DFT results

compound & space group & case & functional & remark & isotropic ⁷³Ge hyperfine coupling a [MHz] & axial ⁷³Ge hyperfine coupling b (A∥ = a + 2b) [MHz] \\
\hline
diamond-cubic Ge & Fd-3m & In on Ge's site next to N on Ge's site, at the measured lattice, charge -1, spin 1/2, about C3v symmetry, nucleus: Ge with 4 Ge at 2.45 to 2.47 Å, 6.36 Å from the atom with the most spin, mean of 6 alike & r2SCAN on HSE06 geometries & the cell is far too small for this state; sensitive to the k-mesh; the isotropic part lacks core polarization & -17.7 & -0.45 \\